{"formula": "titanium cadmium antimonide (Ti4CdSb)", "sg": "P-6m2", "xc": "r²SCAN", "mass density [g cm⁻³]": 6.550, "average nearest-neighbor distance [angstrom]": 2.725, "unit cell dimension a [angstrom]": 4.714, "cell parameter along the c axis [angstrom]": 5.607, "Cd-site bond length averaged over the 11 nearest neighbours [angstrom]": 2.931}
{"formula": "ordered Hf0.25Ti0.75Se2", "sg": "C2/m", "xc": "revTPSS", "DOS within ~0.4 eV of E_F [states/eV per atom]": 0.257}
{"formula": "intermetallic Mn5Fe", "sg": "Cm", "case": "-1.6% (100) biaxial strain", "xc": "GGA-PBEsol", "theoretical energy gap [eV]": 0.00}
{"formula": "O2PSc3", "sg": "C2/c", "xc": "MACE-MPA-0 (machine-learned potential)", "G_VRH [GPa]": 81.78, "VRH-averaged elastic modulus E [GPa]": 204.6, "polycrystalline Poisson's ratio ν (Hill average)": 0.251, "polycrystalline longitudinal sound velocity [km s⁻¹]": 7.733, "v_t (polycrystal) [km s⁻¹]": 4.460, "Debye temperature from elastic constants [K]": 622.0}